formula; space group; case; method; substitution energy E_sub [eV]
Sc2CrC2; C2/m; Mn substituting for Cr, 1 in 6; GGA-PBEsol; -0.28